First-principles data

Within HSE06 hybrid DFT, Ge5SSe3Te (space group No. 107) is found to have a calculated E_gap of 0.49 eV. Within HSE06 hybrid DFT, CoNiCuAl3 (space group No. 156) (+1.6% biaxial strain in the (11-20) plane) is found to have a calculated E_gap of 0.00 eV. Within EAM (force field), ZrAuCu4 (space group F-43m) (-1.6% biaxial strain in the (111) plane) is found to have a cell volume per atom of 13.6 Å^3/atom. La2FeZnO6 (space group No. 148) was studied in GGA-PBEsol, where its E_f equals -2.49 eV/atom.